First-principles data

Experimentally, Pd (Fm-3m) has a bulk modulus of 180 GPa (fcc). Within revPBE+D3, Pd [Fm-3m] is found to have a bulk modulus of 203 GPa.